DFT results

SiO<sub>2</sub>(101) surface in the α-cristobalite phase with a silanol number of 4.9 OH/nm² (single silanols), etch step (*O)3SiF + HF(g) + H2O(g) → (*O)2SiF2 + *OH + H2O(g) (HF breaking the Si-O back bond, with H2O as the proton's relay; biaxially strained by -4%), supercell cross-section 1.50 nm² by rev-vdW-DF2//r²SCAN+rVV10 (remark: not checked against measurements) => combined adsorption energy E<sub>ads</sub> of both molecules in the pre-reaction complex (negative if favourable) -1.21 eV, reaction energy from separated reactants to separated products 0.24 eV, energy of reaction for the most favourable site examined, with reactants and products at infinite separation -0.42 eV, ΔE (separated reactants → adsorbed products) -0.08 eV